Simulation summary

* hexagonal LuRu₃B₂ (P6/mmm): r²SCAN (remark: not checked against measurements; the lattice has imaginary phonons at 295 K in one or more functionals) ballistic conductance per unit area across the (0001) plane 0.788 ×10¹⁵ S/m², ballistic conductance per unit area across the (101̄0) plane 0.582 ×10¹⁵ S/m², ballistic conductance per unit area across the (112̄0) plane 0.583 ×10¹⁵ S/m², ballistic conductance per unit area across the (101̄1) plane 0.746 ×10¹⁵ S/m², mean ballistic G/A, averaged over all planes 0.672 ×10¹⁵ S/m²
* the gas-phase dissociative electron attachment e⁻ + WHF4 → WHF3 + F⁻: PBE0-D3(BJ)//ωB97X-D3(BJ) (remark: not checked against measurements) 0 K thermochemical limit for the reaction 1.60 eV
* bare (111) surface of Cu₂O, ordered monolayer of the thiol C12H10S (R-SH → RS* + H*, R = biphenyl-4-yl, H* on a surface anion), 4.84 × 10¹⁴ molecules/cm², 3 per cell: rev-vdW-DF2 (remark: a non-stoichiometric surface may be more stable; the molecules pull a cation off the surface, and may etch it) mean molecule–substrate bond count 2 per molecule, avg. bond length, adsorbate S to substrate Cu 2.18 Å
* rutile germanium dioxide (P4₂/mnm), yttrium dopant on a germanium site, defects of charge -1 at 1×10²⁰ cm⁻³, no scattering by free electrons or holes, mean over crystal directions: r²SCAN + T-matrix and Boltzmann transport (remark: this method missed its lab check on dopants that give free carriers; the defect's scattering is probably a little low; rough, as an atom is too loosely held to be harmonic) κL at 200 K 61.9 W m⁻¹ K⁻¹, κL at 400 K 30.0 W m⁻¹ K⁻¹, κL at 600 K 20.0 W m⁻¹ K⁻¹
* transition state for gas-phase ligand exchange between AlF₃ and Si₂H₆ to give AlHF₂ and SiH₃SiH₂F, on the singlet potential energy surface: ωB97X-D3(BJ) modulus of the imaginary frequency ω‡ 270 1/cm, length of the extra aluminum-silicon bond connecting the two reaction partners 2.74 Å, Mayer bond index of the additional Al–Si bond joining the two reactants 0.18, q_Hirshfeld (first reactant fragment) -0.11 e
* surface reaction CHCHCHC_ads → CHCHC_ads + CH_ads over Ir(111): harmonic transition-state theory on RPBE//rev-vdW-DF2 log₁₀ of the forward rate constant kf (s⁻¹) at 200 °C 3.9, log₁₀ of the forward rate constant kf (s⁻¹) at 300 °C 5.6, log₁₀ of the forward rate constant kf (s⁻¹) at 400 °C 6.7, log10 of the backward rate constant in site⁻¹ s⁻¹ at 300 °C and unit coverages 3.2
* the aqueous reaction CH3C(O)OOH + H8Si4 (SMILES [SiH2]1[SiH2][SiH2][SiH2]1) → CH3COOH + H8OSi4 (SMILES O1[SiH2][SiH2][SiH2][SiH2]1), undissociated molecules at 1 mol/L in pure water, no explicit solvent: PBE0-D3(BJ)/SMD//B3LYP-D4 (remark: checked against only a few measurements) Gibbs free energy of reaction at 25 °C -494.6 kJ/mol
* Σ13 (510)[001] symmetric tilt grain boundary in rock-salt TiN: r²SCAN r_void,max (void center to nearest nucleus) 2.83 Å
* C interstitial near SiO₂ on polar-face 4H-SiC, 2.2 Å from the C-face 4H-SiC (0001̄) interface (interface 2) into the amorphous SiO₂, (2 O + 1 Si) bonded at q = +2, (1 O + 2 Si) bonded at q = -2: HSE (remark: one site in one model; includes a wider rearrangement of the stack; this method missed its lab check) Et − Ev (0/-1), a-SiO₂ 5.31 eV, separation between the amorphous SiO₂ conduction-band edge and the 0/-1 trap level, EC − Et 2.16 eV
* HF-mediated Ti–O bond scission in the TiO₂ model cluster TiF₃-OTi(OH)₃ in water, 3 extra explicit H2O, [etchant] = 1 M, incoming ligand coordinates to the metal first: ωB97M-V/SMD//B3LYP-D4 (remark: this method missed its lab check; rough, as its top isn't a saddle; the metal has fewer neighbors than in many solids, so may react far more easily than its film; the metal may hold too few waters; ωB97M-V's barriers on metals are below measured ones; forms with a further bridge, which can be much lower, were left out) ΔG‡ at 25 °C (maximum rise in G from the reactants or any prior minimum) 47.7 kJ/mol, log10(k_Eyring/s⁻¹) per bond at 25 °C with 1 mol/L etchant 4.4
* surface reaction Al(CH₃CH(CH₂)CH₃)3(ads) + ScBr₃(ads) → Al(CH₃CH(CH₂)CH₃)3Br(ads) + ScBr₂(ads) on Al/Sc-terminated Al₃Sc(111): RPBE//rev-vdW-DF2 (remark: this method puts whole depositions too far uphill) reaction energy for separately adsorbed reactants and products 1.01 eV
* monoclinic HfO2 (P21/c), Ti on Hf's site, net spin 1 μB at charge -1 and 2 μB at charge -2: DD-r²SCAN (remark: such values missed their lab check) vertical photoionization energy for electron emission from charge state -2 1.89 eV